First-principles data

Formula, Functional, Remark, Interstitial B migration energy along [001] [eV], Interstitial B migration energy along [3-50] [eV]
B diffusion along the Σ17 (530)[001] symmetric tilt grain boundary in bcc W, r2SCAN, this method missed its lab check, 2.84, 3.13